Calculated properties

SevenNet-l3i5 (machine-learned potential) run on monoclinic ordered In0.5Al1.5O3 (#8) finished: lowest Γ-point phonon frequency excluding acoustic modes (imaginary reported as negative) = 80.70 1/cm
PET-OMat-S+D3(BJ) (machine-learned potential) run on trigonal tellurium (#154), -4.5% uniaxial strain along [1-100] finished: lowest Γ-point phonon frequency excluding acoustic modes (imaginary reported as negative) = 77.53 1/cm
optB88-vdW run on cubic Cd3Y (#225), at 2 GPa finished: lowest Γ-point phonon frequency excluding acoustic modes (imaginary reported as negative) = 103.3 1/cm
PET-OMat-S (machine-learned potential) run on monoclinic Mo2VLa (#10), on the lattice of HfVMo2 finished: lowest Γ-point phonon frequency excluding acoustic modes (imaginary reported as negative) = 101.5 1/cm
PET-OMat-S (machine-learned potential) run on trigonal Al2TiScO6 (#164) finished: lowest Γ-point phonon frequency excluding acoustic modes (imaginary reported as negative) = 125.2 1/cm
DFT-PBEsol run on rock-salt CaTe (Fm-3m), -2% uniaxial strain along [001] finished: lowest Γ-point phonon frequency excluding acoustic modes (imaginary reported as negative) = 157.2 1/cm
rev-vdW-DF2 run on tetragonal ZrNbC2 (#123) finished: lowest Γ-point phonon frequency excluding acoustic modes (imaginary reported as negative) = 216.2 1/cm
PET-OMAD-S+D3(BJ) (machine-learned potential) run on tetragonal ordered InP0.4As0.4Sb0.2 (#119) finished: lowest Γ-point phonon frequency excluding acoustic modes (imaginary reported as negative) = 34.83 1/cm
PET-OMat-S (machine-learned potential) run on hexagonal ordered K1.5Na1.5Bi (#187) finished: lowest Γ-point phonon frequency excluding acoustic modes (imaginary reported as negative) = 25.00 1/cm
DFT-r2SCAN run on gallium mononitride, +1% biaxial strain in the (0001) plane finished: lowest Γ-point phonon frequency excluding acoustic modes (imaginary reported as negative) = 143.7 1/cm, average high-frequency dielectric constant = 5.487, static refractive index n(0) averaged over directions = 2.342 [lab value: unstrained GaN (hexagonal, P63mc): electronic permittivity = 5.35 (298 K), refractive index = 2.4]
DFT-PBEsol run on BaS2 (C2/c), +1% biaxial strain in the (001) plane finished: lowest Γ-point phonon frequency excluding acoustic modes (imaginary reported as negative) = 68.34 1/cm, average high-frequency dielectric constant = 5.408, static refractive index n(0) averaged over directions = 2.325
DFT-PBE run on ordered GeS0.5Se0.5, two-dimensional (2D) nanosheet finished: lowest Γ-point phonon frequency excluding acoustic modes (imaginary reported as negative) = 50.71 1/cm
DFT-PBE run on cubic tungstia (#221), +3% uniaxial strain along [111], other dimensions held finished: lowest Γ-point phonon frequency excluding acoustic modes (imaginary reported as negative) = -339.9 1/cm
DFT-PBE run on hexagonal HfTiSi (#194) finished: lowest Γ-point phonon frequency excluding acoustic modes (imaginary reported as negative) = 105.8 1/cm
PET-OMat-S (machine-learned potential) run on orthorhombic AsSbSeTe2 (#44) finished: lowest Γ-point phonon frequency excluding acoustic modes (imaginary reported as negative) = -65.03 1/cm
DFT-PBEsol run on trigonal BiMgCsH6 (#156) finished: lowest Γ-point phonon frequency excluding acoustic modes (imaginary reported as negative) = -160.7 1/cm, average high-frequency dielectric constant = 3.873, static refractive index n(0) averaged over directions = 1.968, extraordinary minus ordinary refractive index = -0.091